Relaxed structures from a DFT study of these cases, among others:
- the reaction O(surface) + 2 HBr(g) → 2 Br(surface) + H2O(g) on initially bare hexagonal La2O3(0001), after replacing 0.8 O per nm² by 2 Br each
- the reaction O(surface) + Br2(g) → 2 Br(surface) + 1/2 O2(g) on initially bare hexagonal La2O3(0001), after replacing 0.8 O per nm² by 2 Br each
- the reaction O(surface) + 2 HBr(g) → 2 Br(surface) + H2O(g) on initially bare hexagonal La2O3(0001), after replacing 1.7 O per nm² by 2 Br each
- the reaction O(surface) + Br2(g) → 2 Br(surface) + 1/2 O2(g) on initially bare hexagonal La2O3(0001), after replacing 1.7 O per nm² by 2 Br each
- the removal of one surface atom as LaBr3(g) on initially bare hexagonal La2O3(0001), after replacing 1.7 O per nm² by 2 Br each
- the reaction O(surface) + 2 HBr(g) → 2 Br(surface) + H2O(g) on initially bare hexagonal La2O3(0001), after replacing 3.3 O per nm² by 2 Br each
- the reaction O(surface) + Br2(g) → 2 Br(surface) + 1/2 O2(g) on initially bare hexagonal La2O3(0001), after replacing 3.3 O per nm² by 2 Br each
- the removal of one surface atom as LaBr3(g) on initially bare hexagonal La2O3(0001), after replacing 3.3 O per nm² by 2 Br each

They can include metastable forms and reference structures, such as a clean host or a free molecule. Learned potentials proposed many of the starting structures, and made any amorphous part.

The surface at one coverage (Br2La36O53), relaxed in r2SCAN+rVV10 with the first 45 atoms held:
91
Lattice="11.7859 0 0 -5.893 10.2069 0 0 0 30" pbc="T T F"
O 1.963 1.134 2
O 5.891 1.134 2
O 9.82 1.134 2
O -0.001 4.536 2
O 3.927 4.536 2
O 7.856 4.536 2
O -1.966 7.938 2
O 1.963 7.938 2
O 5.891 7.938 2
La -0.001 2.267 2.603
La 3.928 2.267 2.603
La 7.856 2.267 2.603
La -1.965 5.67 2.603
La 1.963 5.67 2.603
La 5.892 5.67 2.603
La -3.93 9.072 2.603
La -0.001 9.072 2.603
La 3.928 9.072 2.603
O 3.926 0 4.106
O 7.855 0 4.106
O 11.784 0 4.106
O 1.962 3.402 4.106
O 5.891 3.402 4.106
O 9.819 3.402 4.106
O -0.002 6.805 4.106
O 3.926 6.805 4.106
O 7.855 6.805 4.106
La 1.96 1.131 5.585
La 5.888 1.131 5.585
La 9.817 1.131 5.585
La -0.005 4.533 5.585
La 3.924 4.533 5.585
La 7.853 4.533 5.585
La -1.969 7.936 5.585
La 1.96 7.936 5.585
La 5.888 7.936 5.585
O -0.004 2.265 6.241
O 3.924 2.265 6.241
O 7.853 2.265 6.241
O -1.968 5.668 6.241
O 1.96 5.668 6.241
O 5.889 5.668 6.241
O -3.933 9.07 6.241
O -0.004 9.07 6.241
O 3.924 9.07 6.241
O 9.799 1.159 7.947
O 1.958 1.109 8.034
O 5.902 1.115 8.03
O 0.004 4.52 7.977
O 7.868 4.492 7.97
O 3.893 4.549 8.07
O 1.928 7.935 8.113
O -1.96 7.968 8.147
O 5.924 7.956 8.113
La -0.021 2.251 8.701
La 3.943 2.262 8.68
La 7.85 2.259 8.679
La -1.978 5.639 8.68
La 5.942 5.631 8.692
La 1.912 5.651 8.655
La 3.93 9.136 8.659
La -3.921 9.099 8.755
La -0.003 9.115 8.776
O 8.069 0.106 10.113
O 3.916 0.269 10.14
O 5.921 3.437 10.138
O 7.896 6.462 10.14
O 11.522 0.233 10.208
O -0.049 6.496 10.182
O 3.955 6.834 10.239
O 1.764 3.269 10.321
O -1.857 3.353 10.304
O -4.009 8.989 11.489
O 0.064 9.003 11.535
La 2.044 7.867 11.578
La 5.772 7.884 11.638
La 2.164 1.091 11.673
La 9.678 1.05 11.652
La 7.851 4.534 11.742
La -0.015 4.636 11.675
La 3.942 4.582 11.675
La -1.972 7.851 11.658
La 5.831 1.141 11.758
O 3.958 2.4 12.209
O 7.783 2.24 12.293
O 1.971 5.684 12.283
O 5.878 5.685 12.343
O 3.877 9.024 12.344
O -1.97 5.687 12.389
Br 0.019 2.181 13.655
Br -1.976 9.87 13.979

The surface at one coverage (Br4La36O52), relaxed in r2SCAN+rVV10 with the first 45 atoms held:
92
Lattice="11.7859 0 0 -5.893 10.2069 0 0 0 30" pbc="T T F"
O 1.963 1.134 2
O 5.891 1.134 2
O 9.82 1.134 2
O -0.001 4.536 2
O 3.927 4.536 2
O 7.856 4.536 2
O -1.966 7.938 2
O 1.963 7.938 2
O 5.891 7.938 2
La -0.001 2.267 2.603
La 3.928 2.267 2.603
La 7.856 2.267 2.603
La -1.965 5.67 2.603
La 1.963 5.67 2.603
La 5.892 5.67 2.603
La -3.93 9.072 2.603
La -0.001 9.072 2.603
La 3.928 9.072 2.603
O 3.926 0 4.106
O 7.855 0 4.106
O 11.784 0 4.106
O 1.962 3.402 4.106
O 5.891 3.402 4.106
O 9.819 3.402 4.106
O -0.002 6.805 4.106
O 3.926 6.805 4.106
O 7.855 6.805 4.106
La 1.96 1.131 5.585
La 5.888 1.131 5.585
La 9.817 1.131 5.585
La -0.005 4.533 5.585
La 3.924 4.533 5.585
La 7.853 4.533 5.585
La -1.969 7.936 5.585
La 1.96 7.936 5.585
La 5.888 7.936 5.585
O -0.004 2.265 6.241
O 3.924 2.265 6.241
O 7.853 2.265 6.241
O -1.968 5.668 6.241
O 1.96 5.668 6.241
O 5.889 5.668 6.241
O -3.933 9.07 6.241
O -0.004 9.07 6.241
O 3.924 9.07 6.241
O -0.041 4.563 7.95
O 2.037 1.158 8.027
O 3.937 4.518 8.03
O 7.858 4.544 8.045
O -1.989 7.874 7.984
O 1.966 7.922 8.044
O 5.865 7.935 8.144
O 9.761 1.12 8.201
O 5.895 1.164 8.153
La 0.043 2.309 8.707
La -1.96 5.645 8.672
La 1.927 5.616 8.707
La 5.893 5.634 8.711
La -0.062 9.024 8.707
La 3.894 9.049 8.653
La -3.886 9.092 8.712
La 3.93 2.304 8.761
La 7.832 2.343 8.778
O 5.928 3.619 10.128
O -1.72 3.522 10.157
O 1.663 3.582 10.196
O 0.37 0.251 10.273
O -3.851 6.894 10.253
O -1.92 9.788 10.255
O 0.12 6.777 10.422
O 3.495 6.363 10.456
O 1.316 9.771 10.515
O 3.992 9.068 10.991
O 3.874 2.198 11.422
O 7.974 2.162 11.46
La 2.064 7.915 11.638
La 5.904 1.138 11.666
La 9.979 1.097 11.68
La -0.124 4.465 11.699
La -2.111 7.837 11.722
La 1.885 1.091 11.821
La 4.098 4.486 11.754
La 7.806 4.513 11.772
La 5.961 8.013 11.754
O 5.93 5.811 12.108
O -2.063 5.594 12.339
O -0.039 2.264 12.455
O -3.935 9.044 12.462
Br 1.988 5.518 13.726
Br -0.069 9.075 13.701
Br 5.976 3.133 13.988
Br 4.022 9.196 14.017

The surface at one coverage (Br8La36O50), relaxed in r2SCAN+rVV10 with the first 45 atoms held:
94
Lattice="11.7859 0 0 -5.893 10.2069 0 0 0 30" pbc="T T F"
O 1.963 1.134 2
O 5.891 1.134 2
O 9.82 1.134 2
O -0.001 4.536 2
O 3.927 4.536 2
O 7.856 4.536 2
O -1.966 7.938 2
O 1.963 7.938 2
O 5.891 7.938 2
La -0.001 2.267 2.603
La 3.928 2.267 2.603
La 7.856 2.267 2.603
La -1.965 5.67 2.603
La 1.963 5.67 2.603
La 5.892 5.67 2.603
La -3.93 9.072 2.603
La -0.001 9.072 2.603
La 3.928 9.072 2.603
O 3.926 0 4.106
O 7.855 0 4.106
O 11.784 0 4.106
O 1.962 3.402 4.106
O 5.891 3.402 4.106
O 9.819 3.402 4.106
O -0.002 6.805 4.106
O 3.926 6.805 4.106
O 7.855 6.805 4.106
La 1.96 1.131 5.585
La 5.888 1.131 5.585
La 9.817 1.131 5.585
La -0.005 4.533 5.585
La 3.924 4.533 5.585
La 7.853 4.533 5.585
La -1.969 7.936 5.585
La 1.96 7.936 5.585
La 5.888 7.936 5.585
O -0.004 2.265 6.241
O 3.924 2.265 6.241
O 7.853 2.265 6.241
O -1.968 5.668 6.241
O 1.96 5.668 6.241
O 5.889 5.668 6.241
O -3.933 9.07 6.241
O -0.004 9.07 6.241
O 3.924 9.07 6.241
O -1.969 7.908 7.921
O 1.958 8 7.983
O 5.891 8 7.982
O 1.921 1.168 8.086
O 5.927 1.168 8.086
O 0.006 4.47 8.093
O 7.843 4.47 8.093
O 9.817 1.171 8.21
O 3.924 4.43 8.238
La 3.924 8.98 8.646
La 0.021 2.28 8.662
La 7.828 2.28 8.662
La -3.831 9.01 8.695
La -0.106 9.01 8.695
La 3.924 2.127 8.754
La -1.969 5.755 8.777
La 1.966 5.806 8.832
La 5.883 5.806 8.832
O -3.883 6.896 9.824
O -0.054 6.896 9.824
O 3.924 6.943 9.799
O -1.969 10.087 9.92
O 0.081 2.887 10.962
O 7.767 2.887 10.962
Br 1.893 9.513 11.127
Br 5.956 9.513 11.128
O 3.924 2.517 11.212
O -1.969 5.319 11.47
O 2.031 5.538 11.472
O 5.818 5.538 11.472
La 9.817 3.052 12.007
La -3.804 6.634 12.038
La -0.134 6.634 12.038
La 3.924 6.748 12.03
La 3.924 0.134 12.239
La 1.969 3.285 12.236
La 5.879 3.285 12.236
O -1.969 8.043 12.456
O 1.951 1.102 13.232
O 5.897 1.102 13.232
O 9.817 1.027 13.258
La 0.02 0.53 14.168
La 7.828 0.531 14.167
Br 3.924 4.497 14.276
Br -0.105 3.893 14.368
Br 7.953 3.892 14.369
Br 1.774 7.741 14.362
Br 6.074 7.741 14.362
Br 9.817 0.483 16.489

The surface at one coverage (Br8La36O50), relaxed in r2SCAN+rVV10 with the first 45 atoms held:
94
Lattice="11.7859 0 0 -5.893 10.2069 0 0 0 30" pbc="T T F"
O 1.963 1.134 2
O 5.891 1.134 2
O 9.82 1.134 2
O -0.001 4.536 2
O 3.927 4.536 2
O 7.856 4.536 2
O -1.966 7.938 2
O 1.963 7.938 2
O 5.891 7.938 2
La -0.001 2.267 2.603
La 3.928 2.267 2.603
La 7.856 2.267 2.603
La -1.965 5.67 2.603
La 1.963 5.67 2.603
La 5.892 5.67 2.603
La -3.93 9.072 2.603
La -0.001 9.072 2.603
La 3.928 9.072 2.603
O 3.926 0 4.106
O 7.855 0 4.106
O 11.784 0 4.106
O 1.962 3.402 4.106
O 5.891 3.402 4.106
O 9.819 3.402 4.106
O -0.002 6.805 4.106
O 3.926 6.805 4.106
O 7.855 6.805 4.106
La 1.96 1.131 5.585
La 5.888 1.131 5.585
La 9.817 1.131 5.585
La -0.005 4.533 5.585
La 3.924 4.533 5.585
La 7.853 4.533 5.585
La -1.969 7.936 5.585
La 1.96 7.936 5.585
La 5.888 7.936 5.585
O -0.004 2.265 6.241
O 3.924 2.265 6.241
O 7.853 2.265 6.241
O -1.968 5.668 6.241
O 1.96 5.668 6.241
O 5.889 5.668 6.241
O -3.933 9.07 6.241
O -0.004 9.07 6.241
O 3.924 9.07 6.241
O 1.864 1.06 8.015
O 4.045 4.481 8.001
O -0.024 4.657 8.018
O 9.803 1.026 8.138
O 5.982 1.161 8.114
O 7.795 4.564 8.082
O -1.97 7.875 8.084
O 1.88 8.006 8.123
O 5.949 7.965 8.085
La 3.814 2.197 8.733
La 7.974 2.317 8.707
La -1.979 5.565 8.716
La 2.075 5.606 8.727
La 5.807 5.721 8.69
La 3.908 8.932 8.712
La -3.845 9.119 8.713
La -0.11 9.151 8.717
La -0.005 2.406 8.756
O 3.884 0 9.711
O -1.96 3.432 9.743
O 1.983 3.421 9.657
O 3.946 6.745 9.688
O 7.583 2.185 11.24
O -1.988 6.095 11.235
O 0.083 2.073 11.3
O 6.081 5.565 11.304
O 1.767 5.802 11.346
O -4.149 8.963 11.309
O 0.123 9.007 11.317
O 3.883 9.134 11.272
O 4.092 2.358 11.365
La 3.923 0.002 11.924
La 1.956 3.409 11.909
La 3.895 6.82 11.908
La 9.806 3.234 11.991
La -3.946 6.849 12.246
La 7.935 0.074 12.328
La 5.895 3.407 12.3
La -0.03 6.868 12.29
La 11.615 0.07 12.409
O 9.745 1.205 13.001
Br 2.049 1.188 14.097
Br -0.051 4.414 14.066
Br 3.82 4.619 14.088
Br 5.826 1.089 14.234
Br 7.984 4.487 14.202
Br 5.776 7.848 14.238
Br 2.056 7.941 14.23
Br -2.019 8.063 14.235

The surface at one coverage (Br14La36O47), relaxed in r2SCAN+rVV10 with the first 45 atoms held:
97
Lattice="11.7859 0 0 -5.893 10.2069 0 0 0 30" pbc="T T F"
O 1.963 1.134 2
O 5.891 1.134 2
O 9.82 1.134 2
O -0.001 4.536 2
O 3.927 4.536 2
O 7.856 4.536 2
O -1.966 7.938 2
O 1.963 7.938 2
O 5.891 7.938 2
La -0.001 2.267 2.603
La 3.928 2.267 2.603
La 7.856 2.267 2.603
La -1.965 5.67 2.603
La 1.963 5.67 2.603
La 5.892 5.67 2.603
La -3.93 9.072 2.603
La -0.001 9.072 2.603
La 3.928 9.072 2.603
O 3.926 0 4.106
O 7.855 0 4.106
O 11.784 0 4.106
O 1.962 3.402 4.106
O 5.891 3.402 4.106
O 9.819 3.402 4.106
O -0.002 6.805 4.106
O 3.926 6.805 4.106
O 7.855 6.805 4.106
La 1.96 1.131 5.585
La 5.888 1.131 5.585
La 9.817 1.131 5.585
La -0.005 4.533 5.585
La 3.924 4.533 5.585
La 7.853 4.533 5.585
La -1.969 7.936 5.585
La 1.96 7.936 5.585
La 5.888 7.936 5.585
O -0.004 2.265 6.241
O 3.924 2.265 6.241
O 7.853 2.265 6.241
O -1.968 5.668 6.241
O 1.96 5.668 6.241
O 5.889 5.668 6.241
O -3.933 9.07 6.241
O -0.004 9.07 6.241
O 3.924 9.07 6.241
O 1.956 1.145 8.003
O 5.928 1.137 8.011
O -0.058 4.558 8.047
O 7.896 4.602 8.015
O -1.978 7.857 7.981
O 5.87 7.902 8.043
O 9.772 1.131 8.076
O 3.915 4.581 8.056
O 2.009 7.911 8.099
La -0.055 9.088 8.594
La 0.047 2.211 8.741
La 7.769 2.346 8.683
La 1.947 5.564 8.724
La 5.883 5.599 8.685
La -1.959 5.683 8.662
La 3.996 9.105 8.688
La -3.915 9.155 8.683
La 3.938 2.247 8.895
O -1.929 10.023 9.801
O 1.85 3.378 9.954
O 5.991 3.536 9.987
O -5.801 10.129 10.097
Br 7.656 0.118 10.832
Br 9.742 3.472 10.839
Br -0.076 6.976 10.887
Br 4.011 6.772 10.964
Br -3.957 7.058 11.064
O 4.032 2.05 11.387
La -1.445 10.041 11.979
La 1.964 2.789 12.13
La 5.655 3.425 12.227
La 6.052 9.637 12.27
O -0.098 1.638 12.722
O 2.355 0.158 12.98
O 5.826 1.303 13.375
O 3.633 3.939 13.384
Br 3.149 9.316 13.851
Br 0.309 5.042 13.959
Br 8.201 3.402 14.405
Br 5.651 6.349 14.559
La -0.663 2.209 14.706
Br -0.963 8.678 14.945
O -5.73 10.089 14.99
La 6.856 0.803 15.099
O 1.639 2.433 15.208
La 2.425 0.316 15.298
La 2.931 4.389 15.32
La 4.959 8.65 16.252
Br 4.663 2.173 16.745
Br 2.626 6.917 17.095
Br 9.399 0.962 17.154
Br -4.318 8.881 17.764

The surface at one coverage (Br14La36O47), relaxed in r2SCAN+rVV10 with the first 45 atoms held:
97
Lattice="11.7859 0 0 -5.893 10.2069 0 0 0 30" pbc="T T F"
O 1.963 1.134 2
O 5.891 1.134 2
O 9.82 1.134 2
O -0.001 4.536 2
O 3.927 4.536 2
O 7.856 4.536 2
O -1.966 7.938 2
O 1.963 7.938 2
O 5.891 7.938 2
La -0.001 2.267 2.603
La 3.928 2.267 2.603
La 7.856 2.267 2.603
La -1.965 5.67 2.603
La 1.963 5.67 2.603
La 5.892 5.67 2.603
La -3.93 9.072 2.603
La -0.001 9.072 2.603
La 3.928 9.072 2.603
O 3.926 0 4.106
O 7.855 0 4.106
O 11.784 0 4.106
O 1.962 3.402 4.106
O 5.891 3.402 4.106
O 9.819 3.402 4.106
O -0.002 6.805 4.106
O 3.926 6.805 4.106
O 7.855 6.805 4.106
La 1.96 1.131 5.585
La 5.888 1.131 5.585
La 9.817 1.131 5.585
La -0.005 4.533 5.585
La 3.924 4.533 5.585
La 7.853 4.533 5.585
La -1.969 7.936 5.585
La 1.96 7.936 5.585
La 5.888 7.936 5.585
O -0.004 2.265 6.241
O 3.924 2.265 6.241
O 7.853 2.265 6.241
O -1.968 5.668 6.241
O 1.96 5.668 6.241
O 5.889 5.668 6.241
O -3.933 9.07 6.241
O -0.004 9.07 6.241
O 3.924 9.07 6.241
O -0.003 4.57 7.966
O 3.92 4.571 7.966
O 7.856 4.578 7.964
O 5.882 1.058 8.149
O -1.964 7.951 8.052
O 1.955 7.951 8.053
O 5.888 7.951 8.051
O 1.958 1.064 8.15
O 9.826 1.059 8.153
La -1.966 5.59 8.616
La 1.959 5.591 8.62
La 5.887 5.587 8.614
La -3.928 9.077 8.63
La 3.919 9.075 8.643
La -0.005 9.083 8.652
La -0.007 2.396 8.937
La 3.924 2.393 8.942
La 7.856 2.392 8.937
O 5.895 3.537 9.809
O -1.972 3.554 9.819
O 1.957 3.551 9.831
Br 3.92 6.478 10.947
Br 7.856 6.489 10.949
Br -2.001 9.902 10.9
Br 1.959 9.937 10.865
Br 5.918 9.86 10.879
Br -0.001 6.453 11.001
O -0.02 2.762 11.869
O 3.908 2.791 11.904
O 7.889 2.789 11.926
La 1.964 3.944 12.114
La -1.988 3.979 12.112
La 5.906 3.964 12.102
La -0.069 1.167 13.511
La 3.997 1.219 13.672
La 7.853 1.151 13.712
O 5.893 2.418 13.902
O 1.894 2.263 13.997
O 9.89 2.394 14
Br 4.009 9.099 14.161
Br -0.081 9.121 14.251
Br 3.917 5.194 14.45
Br 7.853 5.261 14.46
Br 0.024 5.067 14.738
O 3.969 2.068 15.882
O 7.828 2.106 15.884
La 2.2 3.257 16.147
La 5.891 3.293 16.163
La 9.585 3.303 16.159
Br -0.003 1.301 16.803
Br 3.869 4.447 18.247
Br 7.894 4.506 18.237
